Calculated properties

1. Na2Al2SSe3 (space group C2), Br substituting for S, 1 in 6: SCAN (remark: doubtful: it includes the strain energy of another functional's geometry) substitution energy E_sub 2.32 eV
2. potassium sodium niobate (space group Pm), Li dopant on a K site (Li_{K}), 1 in 4: LDA (remark: doubtful: it includes the strain energy of another functional's geometry) substitution energy E_sub 0.47 eV
3. Al2Ru (space group I4/mmm), Re dopant on an Al site (Re_{Al}), 1 in 18: WC (remark: doubtful: it includes the strain energy of another functional's geometry) substitution energy E_sub 2.07 eV
4. ScPd4As2 (space group P42/mnm), Si substituting for As, 1 in 8: r²SCAN+SOC substitution energy E_sub -0.58 eV
5. NiIr4 (space group R-3m), Ag dopant on a Ni site (Ag_{Ni}), 1 in 7: PET-OMat-S (machine-learned potential) substitution energy E_sub 1.02 eV
6. PdSr3 (space group Cmcm), Ca dopant on a Sr site (Ca_{Sr}) (14-fold site), 1 in 18: optB88-vdW (remark: doubtful: it includes the strain energy of another functional's geometry) substitution energy E_sub -0.01 eV
7. stannite-type ZnCu2GeTe4, Pt dopant on a Cu site (Pt_{Cu}), 1 in 10: MACE-MPA-0 (machine-learned potential) substitution energy E_sub 0.25 eV
8. Nb4IrPd3Si4 (space group Pm), Ge substituting for Si (site 4 of 4), 1 in 8: HSE06 substitution energy E_sub 0.82 eV
9. ordered ScAs0.5Sb0.5 (space group R-3m), Te dopant on a Sb site (Te_{Sb}), 1 in 7: LAK (remark: doubtful: it includes the strain energy of another functional's geometry) substitution energy E_sub -0.83 eV
10. Th2S3-type Ti2O3 (space group Pnma), Pb substituting for Ti (site 2 of 2), 1 in 16: PET-OMat-S (machine-learned potential) substitution energy E_sub 7.08 eV
11. GaSc3O (space group P63/mmc), Sn dopant on a Ga site (Sn_{Ga}), 1 in 6: HSE06 substitution energy E_sub -0.31 eV
12. cubic La2O3 (space group Ia-3), K substituting for La (site 1 of 2), 1 in 16: r²SCAN+rVV10 substitution energy E_sub 9.24 eV
13. Pd3MgCa2Sb4 (space group P-4m2), Sc dopant on a Ca site (Sc_{Ca}), 1 in 8: PET-OMat-S (machine-learned potential) substitution energy E_sub 1.01 eV
14. Bi2Te3-type indium(III) telluride, Mg dopant on an In site (Mg_{In}), 1 in 14: HSE06+D3(BJ) substitution energy E_sub -0.67 eV
15. BaBiO3 (space group P-1), Pb substituting for Bi (site 2 of 2), 1 in 6: PBEsol substitution energy E_sub 0.63 eV
16. ordered In0.875Ga0.125Te (space group C2), Cd dopant on an In site (Cd_{In}) (site 5 of 5), 1 in 14: PET-OMat-S (machine-learned potential) substitution energy E_sub 0.24 eV
17. SnZrHf (space group P31m), Nb dopant on a Hf site (Nb_{Hf}), 1 in 9: r²SCAN+D3(BJ)+SOC (remark: doubtful: it includes the strain energy of another functional's geometry) substitution energy E_sub 0.43 eV
18. Pd3In (space group Pm-3m), Co substituting for In, 1 in 8: PBEsol (remark: doubtful: a missing or small moment may come from starting with too little spin, or none) substitution energy E_sub 2.79 eV
19. AuRbCsP (space group Amm2), Te dopant on a P site (Te_{P}) (6-fold site), 1 in 8: LDA (remark: doubtful: it includes the strain energy of another functional's geometry) substitution energy E_sub -0.05 eV
20. wurtzite-stannite Cu2MgSiSe4, B dopant on a Si site (B_{Si}), 1 in 4: HSE06 substitution energy E_sub 1.93 eV
21. Mo3V3B4 (space group C2), Mn dopant on a vanadium site (Mn_{V}) (12-fold site), 1 in 9: MACE-MPA-0 (machine-learned potential) substitution energy E_sub 0.42 eV
22. Al4In4P5Sb3 (space group Pm), Si dopant on a P site (Si_{P}) (site 4 of 5), 1 in 10: PET-OMat-S (machine-learned potential) substitution energy E_sub 1.35 eV
23. ZnCuNiZr (space group F-43m), Co dopant on a Ni site (Co_{Ni}), 1 in 8: r2SCAN substitution energy E_sub 0.35 eV
24. Al4InAu3Ca2 (space group P-4m2), Ge dopant on an In site (Ge_{In}), 1 in 4: WC (remark: doubtful: it includes the strain energy of another functional's geometry) substitution energy E_sub -0.29 eV
25. RhY3Ge3 (space group P-1), In dopant on a Ge site (In_{Ge}) (next to 1 Ge, 3 Rh and 5 Y), 1 in 12: PET-OMat-S (machine-learned potential) substitution energy E_sub 1.03 eV
26. RhYBC (space group P4/nmm), Si dopant on a C site (Si_{C}), 1 in 8: AM05 (remark: doubtful: it includes the strain energy of another functional's geometry) substitution energy E_sub -0.16 eV
27. ordered Ge0.75Si0.25C (space group Pm), Ga dopant on a Si site (Ga_{Si}), 1 in 4: r²SCAN+D3(BJ) substitution energy E_sub -0.15 eV
28. B2 AuSc, Cd dopant on a Sc site (Cd_{Sc}), 1 in 16: SevenNet-l3i5 (machine-learned potential) substitution energy E_sub 0.75 eV
29. hcp nickel (space group P63/mmc), substitutional Fe (Fe_{Ni}), 1 in 36: r2SCAN substitution energy E_sub -0.56 eV
30. Sn4Pd2La3 (space group C2/m), Sr dopant on a La site (Sr_{La}) (8-fold site), 1 in 12: PBEsol substitution energy E_sub 0.41 eV
31. Mg2Rh (space group P-62m), In substituting for Mg (12-fold site), 1 in 18: PBEsol substitution energy E_sub -0.17 eV
32. NbTa2N3 (space group P-6), Zr dopant on a Ta site (Zr_{Ta}) (3-fold site), 1 in 12: r2SCAN substitution energy E_sub -0.82 eV